Simulation summary

We ran PBEsol on Sr incorporated on the Y sublattice (Sr_Y) in monoclinic yttrium tungsten nitride (YWN3) (space group P21/m) (substitution level 1/8) (remark: doubtful: the cells may differ in a second way, such as a distortion that only some of them made, so their differences needn't come from the stated change) and found that its calculated widest gap near the Fermi level is 1.581 eV.
We ran r²SCAN on a neutral Cd vacancy (V_Cd) (site 3 of 3) in monoclinic magnesium cadmium mercury telluride (Mg2Cd5HgTe8) (space group Cm) (supercell size: 32 atoms) and found that its calculated widest gap near the Fermi level is 1.323 eV and its calculated gap between filled and empty levels is 0.000 eV.